First-principles data

intermetallic Nb2ReRu in Fm-3m, cubic / anisotropic Eliashberg theory in PBEsol / superconducting critical temperature Tc (anisotropic Migdal–Eliashberg): 11.8 K